Computed values

monoclinic Cd$_{2}$P$_{3}$Cl [C2/c] by DFT (PBEsol) => average distance from Cl to its 4 nearest neighbors 3.017 Å
Mg4Cr4P4BrCl3 [Imm2] by DFT (PBEsol) => average distance from Cl to its 4 nearest neighbors 2.538 Å